Computed values

formula	space group	method	result
ordered CdS0.25Te0.75	P3m1	DFT-HSE06	calculated smallest direct gap 1.110 eV
AuCu3O2	P2	MACE-MPA-0 (machine-learned potential)	bulk modulus 93 GPa
ScAg2Si2	I4/mmm	DFT-PBEsol	formation energy -0.3 eV per atom
ZnGe	Cmc2_1	DFT (LDA)	mean Fermi velocity 8.764 10⁵ m/s